## Ag₃Sc₃AlSe₈ [R3̄m, No. 166]
r2SCAN meta-GGA results
principal EFG component V_zz at the Ag site: -1.81 ×10²¹ V/m²
EFG asymmetry (Ag): 0.48
principal EFG component V_zz at the Sc site: 1.03 ×10²¹ V/m²
EFG asymmetry (Sc): 0.34
Sc NQCC (absolute value): 5.48 MHz
highest-frequency Sc NQR line: 1.16 MHz

## Ag₂SbO₄ [P4₁22, No. 91]
r2SCAN meta-GGA results
formation energy relative to the convex hull: 78 meV per atom
E_coh: 3.60 eV per atom
volumetric mass density: 6.78 g/cc
formation energy with SOC: -0.783 eV per atom